Simulation summary

Within PBEsol+DMFT, HfPd2P2 (No. 164) is found to have a maximum dynamically screened moment of a d shell in the paramagnetic state of 0.042 Bohr magnetons, a largest instantaneous d-shell magnetic moment of 0.802 Bohr magnetons and a quasiparticle mass enhancement factor m*/m_b of 1.027.